[PBEsol+D3(BJ)] AsSeCl, neutral As(Se) in a sheet, simulation box of 36 atoms (remark: doubtful): work function = 5.52 eV
[PBEsol] Pb2As3O6Br (P2_1/m, monoclinic), S(Br), 1 of 4 replaced: ΔE_sub = 2.70 eV
[HSE03] AlCuCo (P2_1/m, monoclinic), (1 0 0) surface, thickness t = 15.4 Å: magnetization M = 0.60 Bohr magnetons per atom
[r²SCAN+D3(BJ)-ATM] Ga7BAs4Sb4 (Amm2, orthorhombic): E_f = -0.21 eV atom⁻¹
[PBEsol] Hf3N (R-3c, rhombohedral), Zr(Hf), 1 of 24 replaced: ΔE_sub = 0.00 eV
[AM05] NiAs-type CuSn, vanadium replacing Sn, 1 of 16 replaced: mean density of states in a window of roughly ±0.4 eV centred on EF = 0.408 states/eV per atom, DOS spin polarization near EF = 16.59 %, net spin magnetisation per cell = 3.061 μ_B, maximum local spin moment = 2.630 μ_B
[WC] Ga (Cmcm), (010) surface, 16.0 Å film (remark: doubtful: it includes the strain energy of another functional's geometry): surface energy = 0.73 J m⁻²; vs measured: Ga (Cmce): mean surface energy = 0.767 J/m² (283 to 293 K)
[PBEsol+DMFT] double perovskite WFeLaNaO6: largest persistent d-electron local moment in the paramagnet = 3.795 μ_B, max. instantaneous d moment = 3.829 μ_B
[TM] L12 Fe3Ga (Pm-3m), In substituting for Ga, 1 in 8 (remark: doubtful: it includes the strain energy of another functional's geometry): ΔE_sub = 1.39 eV
[N12] ordered Ta3W0.5Mo0.5 (I4/mmm, tetragonal): mean density of states in a window of roughly ±0.4 eV centred on EF = 1.103 states/eV per atom
[r2SCAN] tetragonal indium monotelluride (I4/mcm, tetragonal), Pd(In) (4-fold site), 1 of 16 replaced: cell parameter a = 8.410 Å, unit-cell parameter c = 7.258 Å, mean dopant-site bond length (CN = 4) = 2.701 Å, relative change in mean atomic volume = -3.433 %
[PET-MAD-S 1.6+D3(BJ) (machine-learned potential)] AgLi2NaI4 (I-42m, tetragonal), (1 0 0) surface, thickness t = 13.2 Å: surface energy = 0.40 J m⁻²